Calculated properties

According to rev-vdW-DF2, HCOO adsorbed on Mo(321) precovered with 10.8 F per nm² (1.11 nm² cell) has a nearest surface Mo distance from adsorbate O of 2.16 Å, a d_max(O-C) within the adsorbate of 1.27 Å and a d_C–H of the adsorbed species of 1.10 Å.